Al$_{6}$Ni$_{2}$TaTi$_{3}$ in P2/m
functional: SevenNet-0 (machine-learned potential)
lowest optical phonon at the zone centre (negative if imaginary): 53.70 cm⁻¹

Ge$_{4}$Si$_{3}$ in Cm, Ga on the Ge site (site 4 of 8), 1 in every 24 substituted
functional: DFT-PBE
lattice constant a: 6.910 Å
lattice constant b: 3.989 Å
lattice constant c: 22.83 Å
mean distance from the doped site to its 4 nearest neighbours: 2.446 Å
change in volume per atom: 0.129 %

(100)-oriented BrPbS$_{2}$Sb surface in C2/m, slab thickness = 20.5 Å
functional: PBE0@PBE
ionization energy: 5.86 eV

AgCuSn in I4/mmm
functional: PET-MAD-S 1.6 (machine-learned potential)
volume: 18.4 Å³/atom

STaTe in I$\bar{4}$m2, neutral Te vacancy, 24-atom supercell
functional: DFT-PBEsol
mean outward shift of the defect site's first shell of neighbours: 0.127 Å
largest shift of a host atom: 0.173 Å

Pb3C2Ge in P3m1
functional: DFT-PBE
lattice constant a: 3.973 Å
lattice constant c: 10.28 Å
density: 8.488 g/cm³
mean distance to the nearest neighbour: 2.392 Å
shortest distance between two atoms: 2.290 Å

ordered HfMo$_{0.5}$W$_{0.5}$O$_{5}$ in Pm
functional: MACE-MPA-0 (machine-learned potential)
shear modulus (Hill average): 12.61 GPa
Young's modulus (Hill average): 32.66 GPa
highest zone-centre vibration of the computed cell: 952.9 cm⁻¹
Poisson's ratio (Hill average): 0.295
longitudinal speed of sound in a polycrystal: 2.879 km/s
transverse speed of sound in a polycrystal: 1.554 km/s

Cl$_{3}$Mg$_{2}$P$_{3}$Sr$_{4}$ in C2/m
functional: DFT (r2SCAN)
remark: doubtful: the gap is so narrow that the bands may be inverted
hole mass (harmonic mean over directions): 0.708 m_e

InAl3O6 in R3, Si substituting for Al (site 1 of 3), 1 in 12
functional: DFT-PBEsol
theoretical widest gap near the Fermi level: 3.301 eV
theoretical gap between filled and empty levels: 0.000 eV

N$_{6}$P$_{2}$SnTi in Imm2
functional: DFT (r2SCAN)
mean electron mass: 0.83 m_e

Si2CGe in P3m1
functional: PW91
density of states within about 0.4 eV of the Fermi level: 0.145 states/eV per atom

C in Fmmm, neutral O interstitial, 48 atoms per supercell, pure elements as reference
functional: SevenNet-l3i5 (machine-learned potential)
remark: doubtful: it includes the strain energy of another functional's geometry
defect formation energy: 1.71 eV